First-principles data

At the HSE06 on r2SCAN geometries level, a Ga atom (bonded to 4 O; 3.35 Å from the defect) at interstitial H (charge -1; as H on metal; nearest metals Zn at 1.7 Å, In at 1.9 Å, Zn at 3.0 Å, Ga at 3.3 Å and Ga at 3.5 Å) in underdense amorphous InGaZnO4 of density 5.53 g/cm³ (remark: such values missed their lab check; a learned potential made the glass; usually not the lowest form at this charge) shows a C_Q (e²qQ/h) of ⁷¹Ga of -22.9 MHz.